{"formula": "Hf3MoW2C3N3", "sg": "P31m", "xc": "PBE", "remark": "doubtful: it includes the strain energy of another functional's geometry", "energy of mixing from HfMoCN and HfWCN in the P3m1 structure [meV/atom]": -1.829}